Computed values

Within r2SCAN+rVV10, α-CaF2(111)/rhombohedral GeSb2Te4(0001) is found to have a work of interfacial separation of 0.208 J/m^2, a shortest distance across the interface of 3.29 Å and an interface dipole of -0.155 eV.

Within r2SCAN+rVV10, Im-3m Nb(110) on R-3 MgPdF6(01-12) (remark: this method failed a lab check: work of separation) is found to have a work of interfacial separation of 6.07 J/m^2.

F-43m ZnSe(110) on Immm K2PtS2(011), fit 2 was studied in r2SCAN+rVV10, where its work of interfacial separation equals 0.308 J/m^2, its shortest distance across the interface equals 2.38 Å and its interface dipole equals 1.27 eV.

Within r2SCAN+rVV10, tetragonal Sn(100)/tetragonal TaO2(101), coincidence cell 4 is found to have a work of interfacial separation of 1.14 J/m^2, a shortest distance across the interface of 2.92 Å and a ΔΦ (film relative to the substrate) of 0.864 eV.